Simulation summary

r²SCAN predicts that Ag3CuCa4 (space group Pmm2) has a 11 component of the elastic stiffness tensor in Voigt notation of 46.4 GPa, a 12 component of the elastic stiffness tensor in Voigt notation of 32.7 GPa, a 13 component of the elastic stiffness tensor in Voigt notation of 28.8 GPa, a 22 component of the elastic stiffness tensor in Voigt notation of 61.6 GPa, a 23 component of the elastic stiffness tensor in Voigt notation of 33.5 GPa and a 33 component of the elastic stiffness tensor in Voigt notation of 56.5 GPa.

r2SCAN+U gives FeV(PO4)2 (space group P1) a 44 component of the elastic stiffness tensor in Voigt notation of 59.0 GPa, a 55 component of the elastic stiffness tensor in Voigt notation of 50.2 GPa, a 66 component of the elastic stiffness tensor in Voigt notation of 50.3 GPa, a 14 component of the elastic stiffness tensor in Voigt notation of 12.8 GPa, a 15 component of the elastic stiffness tensor in Voigt notation of -4.3 GPa and a 16 component of the elastic stiffness tensor in Voigt notation of 14.1 GPa.

r2SCAN+U gives Mn2HPO3F2 (space group Pnma) a 44 component of the elastic stiffness tensor in Voigt notation of 32.4 GPa, a 55 component of the elastic stiffness tensor in Voigt notation of 30.5 GPa and a 66 component of the elastic stiffness tensor in Voigt notation of 36.0 GPa.

r²SCAN predicts that MoRhSi (space group Pnma) has a 11 component of the elastic stiffness tensor in Voigt notation of 340 GPa, a 12 component of the elastic stiffness tensor in Voigt notation of 209 GPa, a 13 component of the elastic stiffness tensor in Voigt notation of 164 GPa, a 22 component of the elastic stiffness tensor in Voigt notation of 362 GPa, a 23 component of the elastic stiffness tensor in Voigt notation of 176 GPa and a 33 component of the elastic stiffness tensor in Voigt notation of 451 GPa.

r²SCAN gives CaAg3F6 (space group Cmmm) (remark: elastically unstable) a 11 component of the elastic stiffness tensor in Voigt notation of 88.7 GPa, a 12 component of the elastic stiffness tensor in Voigt notation of 50.7 GPa, a 13 component of the elastic stiffness tensor in Voigt notation of 52.0 GPa, a 22 component of the elastic stiffness tensor in Voigt notation of 102 GPa, a 23 component of the elastic stiffness tensor in Voigt notation of 60.7 GPa and a 33 component of the elastic stiffness tensor in Voigt notation of 77.5 GPa.

r²SCAN gives SrCs2P2O6 (space group R-3m) a 11 component of the elastic stiffness tensor in Voigt notation of 120 GPa, a 12 component of the elastic stiffness tensor in Voigt notation of 45.3 GPa, a 13 component of the elastic stiffness tensor in Voigt notation of 37.7 GPa, a 33 component of the elastic stiffness tensor in Voigt notation of 88.0 GPa, a 44 component of the elastic stiffness tensor in Voigt notation of 30.1 GPa and a 14 component of the elastic stiffness tensor in Voigt notation of -8.7 GPa.

r2SCAN+U predicts that CoSr2O4 (space group I4/mmm) has a 11 component of the elastic stiffness tensor in Voigt notation of 202 GPa, a 12 component of the elastic stiffness tensor in Voigt notation of 56.2 GPa, a 13 component of the elastic stiffness tensor in Voigt notation of 83.3 GPa, a 33 component of the elastic stiffness tensor in Voigt notation of 230 GPa, a 44 component of the elastic stiffness tensor in Voigt notation of 58.3 GPa and a 66 component of the elastic stiffness tensor in Voigt notation of 73.0 GPa.

r2SCAN+rVV10 predicts that NbBa2S4 (space group I4/mmm) has a 11 component of the elastic stiffness tensor in Voigt notation of 143 GPa, a 12 component of the elastic stiffness tensor in Voigt notation of 37.7 GPa, a 13 component of the elastic stiffness tensor in Voigt notation of 34.8 GPa, a 33 component of the elastic stiffness tensor in Voigt notation of 116 GPa, a 44 component of the elastic stiffness tensor in Voigt notation of 24.1 GPa and a 66 component of the elastic stiffness tensor in Voigt notation of 33.9 GPa.

r²SCAN predicts that SrP7 (space group P2_1/c) has a 46 component of the elastic stiffness tensor in Voigt notation of 13.2 GPa.

r²SCAN gives Al3LuC3 (space group P6_3/mmc) a 11 component of the elastic stiffness tensor in Voigt notation of 386 GPa, a 12 component of the elastic stiffness tensor in Voigt notation of 91.2 GPa, a 13 component of the elastic stiffness tensor in Voigt notation of 67.7 GPa, a 33 component of the elastic stiffness tensor in Voigt notation of 337 GPa and a 44 component of the elastic stiffness tensor in Voigt notation of 161 GPa.

r²SCAN gives Ru2CaSrO6 (space group Pmc2_1) a 44 component of the elastic stiffness tensor in Voigt notation of 106 GPa, a 55 component of the elastic stiffness tensor in Voigt notation of 83.9 GPa and a 66 component of the elastic stiffness tensor in Voigt notation of 71.5 GPa.

r2SCAN+rVV10 gives SrTeO3·H2O (space group P2_1/c) a 11 component of the elastic stiffness tensor in Voigt notation of 53.3 GPa, a 12 component of the elastic stiffness tensor in Voigt notation of 22.1 GPa, a 13 component of the elastic stiffness tensor in Voigt notation of 34.9 GPa, a 22 component of the elastic stiffness tensor in Voigt notation of 94.6 GPa, a 23 component of the elastic stiffness tensor in Voigt notation of 24.6 GPa and a 33 component of the elastic stiffness tensor in Voigt notation of 86.1 GPa.

r2SCAN+rVV10 predicts that Ba2N2Se (space group C2/c) has a 46 component of the elastic stiffness tensor in Voigt notation of -14.8 GPa.

r2SCAN+rVV10 predicts that Mn2ZrTe4 (space group C2/m) has a 44 component of the elastic stiffness tensor in Voigt notation of 19.5 GPa, a 55 component of the elastic stiffness tensor in Voigt notation of 26.3 GPa, a 66 component of the elastic stiffness tensor in Voigt notation of 30.9 GPa, a 15 component of the elastic stiffness tensor in Voigt notation of 2.9 GPa, a 25 component of the elastic stiffness tensor in Voigt notation of 0.5 GPa and a 35 component of the elastic stiffness tensor in Voigt notation of 8.3 GPa.

r²SCAN gives Ba12Pd6Sn (space group Im-3) a 11 component of the elastic stiffness tensor in Voigt notation of 37.2 GPa, a 12 component of the elastic stiffness tensor in Voigt notation of 9.0 GPa and a 44 component of the elastic stiffness tensor in Voigt notation of 8.7 GPa.

r2SCAN+U predicts that WMnF6 (space group R-3) (remark: elastically unstable) has a 15 component of the elastic stiffness tensor in Voigt notation of 15.7 GPa.

r²SCAN predicts that Cu5Pt4Ge (space group P-1) has a 24 component of the elastic stiffness tensor in Voigt notation of -7.3 GPa, a 25 component of the elastic stiffness tensor in Voigt notation of 6.9 GPa, a 26 component of the elastic stiffness tensor in Voigt notation of 6.7 GPa, a 34 component of the elastic stiffness tensor in Voigt notation of -6.4 GPa, a 35 component of the elastic stiffness tensor in Voigt notation of -22.3 GPa and a 36 component of the elastic stiffness tensor in Voigt notation of 4.4 GPa.

r²SCAN predicts that Cr6HoGe6 (space group Amm2) has a 11 component of the elastic stiffness tensor in Voigt notation of 265 GPa, a 12 component of the elastic stiffness tensor in Voigt notation of 44.6 GPa, a 13 component of the elastic stiffness tensor in Voigt notation of 51.1 GPa, a 22 component of the elastic stiffness tensor in Voigt notation of 157 GPa, a 23 component of the elastic stiffness tensor in Voigt notation of 15.2 GPa and a 33 component of the elastic stiffness tensor in Voigt notation of 164 GPa.

r²SCAN predicts that cesium dinitramide (space group Pca2_1) has a 44 component of the elastic stiffness tensor in Voigt notation of 3.3 GPa, a 55 component of the elastic stiffness tensor in Voigt notation of 7.9 GPa and a 66 component of the elastic stiffness tensor in Voigt notation of 4.4 GPa.

r²SCAN predicts that Sn2GaSr (space group C2/c) (remark: elastically unstable) has a 11 component of the elastic stiffness tensor in Voigt notation of 58.1 GPa, a 12 component of the elastic stiffness tensor in Voigt notation of 34.1 GPa, a 13 component of the elastic stiffness tensor in Voigt notation of 24.6 GPa, a 22 component of the elastic stiffness tensor in Voigt notation of 66.4 GPa, a 23 component of the elastic stiffness tensor in Voigt notation of 22.4 GPa and a 33 component of the elastic stiffness tensor in Voigt notation of 70.2 GPa.

r2SCAN+U gives MoWMg2O6 (space group P1) a 44 component of the elastic stiffness tensor in Voigt notation of 101 GPa, a 55 component of the elastic stiffness tensor in Voigt notation of 87.1 GPa, a 66 component of the elastic stiffness tensor in Voigt notation of 85.1 GPa, a 14 component of the elastic stiffness tensor in Voigt notation of -12.5 GPa, a 15 component of the elastic stiffness tensor in Voigt notation of -3.7 GPa and a 16 component of the elastic stiffness tensor in Voigt notation of 0.9 GPa.

r²SCAN predicts that W2VSi6 (space group C222) has a 11 component of the elastic stiffness tensor in Voigt notation of 440 GPa, a 12 component of the elastic stiffness tensor in Voigt notation of 80.4 GPa, a 13 component of the elastic stiffness tensor in Voigt notation of 115 GPa, a 22 component of the elastic stiffness tensor in Voigt notation of 444 GPa, a 23 component of the elastic stiffness tensor in Voigt notation of 114 GPa and a 33 component of the elastic stiffness tensor in Voigt notation of 495 GPa.

r²SCAN predicts that Sn2MgF6 (space group P2_1/c) has a 44 component of the elastic stiffness tensor in Voigt notation of 12.1 GPa, a 55 component of the elastic stiffness tensor in Voigt notation of 8.4 GPa, a 66 component of the elastic stiffness tensor in Voigt notation of 7.3 GPa, a 15 component of the elastic stiffness tensor in Voigt notation of 2.2 GPa, a 25 component of the elastic stiffness tensor in Voigt notation of -0.2 GPa and a 35 component of the elastic stiffness tensor in Voigt notation of 3.2 GPa.

r2SCAN+rVV10 gives C5H6O4S3 (space group C2/c) a 44 component of the elastic stiffness tensor in Voigt notation of 12.6 GPa, a 55 component of the elastic stiffness tensor in Voigt notation of 8.2 GPa, a 66 component of the elastic stiffness tensor in Voigt notation of 6.3 GPa, a 15 component of the elastic stiffness tensor in Voigt notation of 2.9 GPa, a 25 component of the elastic stiffness tensor in Voigt notation of -2.3 GPa and a 35 component of the elastic stiffness tensor in Voigt notation of 1.4 GPa.

r²SCAN gives Ba7GeB6O18 (space group R-3) a 15 component of the elastic stiffness tensor in Voigt notation of 0.9 GPa.

r²SCAN predicts that LaRuRhSi2 (space group I-4m2) has a 11 component of the elastic stiffness tensor in Voigt notation of 275 GPa, a 12 component of the elastic stiffness tensor in Voigt notation of 115 GPa, a 13 component of the elastic stiffness tensor in Voigt notation of 76.9 GPa, a 33 component of the elastic stiffness tensor in Voigt notation of 157 GPa, a 44 component of the elastic stiffness tensor in Voigt notation of 92.6 GPa and a 66 component of the elastic stiffness tensor in Voigt notation of 125 GPa.

r²SCAN predicts that Pt6MgSb (space group P4/mmm) has a 11 component of the elastic stiffness tensor in Voigt notation of 328 GPa, a 12 component of the elastic stiffness tensor in Voigt notation of 147 GPa, a 13 component of the elastic stiffness tensor in Voigt notation of 171 GPa, a 33 component of the elastic stiffness tensor in Voigt notation of 291 GPa, a 44 component of the elastic stiffness tensor in Voigt notation of 82.1 GPa and a 66 component of the elastic stiffness tensor in Voigt notation of 51.5 GPa.

r2SCAN+U gives Co2MgCaF8 (space group Cmmm) a 44 component of the elastic stiffness tensor in Voigt notation of 26.1 GPa, a 55 component of the elastic stiffness tensor in Voigt notation of 42.7 GPa and a 66 component of the elastic stiffness tensor in Voigt notation of 7.8 GPa.

r2SCAN+U predicts that V5MgO12 (space group P1) has a 45 component of the elastic stiffness tensor in Voigt notation of 3.0 GPa, a 46 component of the elastic stiffness tensor in Voigt notation of 3.9 GPa and a 56 component of the elastic stiffness tensor in Voigt notation of 3.3 GPa.

r²SCAN gives 21R-silicon carbide a 11 component of the elastic stiffness tensor in Voigt notation of 523 GPa, a 12 component of the elastic stiffness tensor in Voigt notation of 110 GPa, a 13 component of the elastic stiffness tensor in Voigt notation of 51.9 GPa, a 33 component of the elastic stiffness tensor in Voigt notation of 575 GPa, a 44 component of the elastic stiffness tensor in Voigt notation of 175 GPa and a 14 component of the elastic stiffness tensor in Voigt notation of 7.9 GPa.

r²SCAN gives Sn2Pd6Sb (space group P-62m) a 11 component of the elastic stiffness tensor in Voigt notation of 212 GPa, a 12 component of the elastic stiffness tensor in Voigt notation of 139 GPa, a 13 component of the elastic stiffness tensor in Voigt notation of 125 GPa, a 33 component of the elastic stiffness tensor in Voigt notation of 130 GPa and a 44 component of the elastic stiffness tensor in Voigt notation of 52.6 GPa.

r2SCAN+rVV10 gives AuAgBa2Sb2 (space group P-6m2) a 11 component of the elastic stiffness tensor in Voigt notation of 112 GPa, a 12 component of the elastic stiffness tensor in Voigt notation of 41.8 GPa, a 13 component of the elastic stiffness tensor in Voigt notation of 25.3 GPa, a 33 component of the elastic stiffness tensor in Voigt notation of 62.1 GPa and a 44 component of the elastic stiffness tensor in Voigt notation of 27.9 GPa.